Computed values

amorphous Ga-Zn oxide (Ga:Zn = 1:5), Ga atom (bonded to 4 O at 1.79 to 1.89 Å), defect-free, quenched sample 4; HSE06 on r²SCAN geometries (remark: such values missed their lab check; a learned potential made the glass); C_Q(⁷¹Ga): -17.9 MHz
CoCl2(10-14) with one added CoCl2 unit, ligand transfer Cl* + Al(CH3)3 → CH3* + AlCl(CH3)2, which hands CH3 to the added Co atom (originally bonded to 4 Cl), 1.49 nm² cell; r²SCAN+rVV10 (remark: the saddle covers only part of the step); Bader charge on the reacting Co atom in the transition state: 1.18 e; Bader charge on the reacting Cl atom in the transition state: -0.70 e; Bader charge on the reacting Al atom in the transition state: 2.39 e; Bader charge on the reacting C atom in the transition state: -0.73 e
bare monoclinic HfO2(001), Cl atom (bonded to Ti; one of 2 alike) of intact adsorbed TiCl4, coverage 0.95 per nm²; r²SCAN ΔSCF on r²SCAN+rVV10 geometries (remark: its lab check passed, but had no case like this; the surface is metastable, as it has a lower form; at best metastable, as a reacted form is lower); Cl 2p3/2 binding energy (referenced to the vacuum level of the adsorbate-free surface, calibrated to one measured line): 204.45 eV
Co(PF3)4 adsorbate on the silicon-terminated (111) face of CoSi2 already covered by 6.1 additional silicon atoms per square nanometer, 1.49 nm² cell; r²SCAN+rVV10//rev-vdW-DF2 (remark: the same calculation in rev-vdW-DF2 missed its lab check on clean surfaces; the surface itself rearranges); formation energy taking Co(s), HF(g), PH3(g) and H2(g) as the reference states: -9.95 eV; ΔE_ads relative to the clean surface (positive = weaker adsorption): -1.71 eV